Simulation summary

compound; symmetry; theory; softest optical mode frequency at q = 0 (negative if unstable) [1/cm]
WTiS2Se2; No. 187; rVV10; 20.80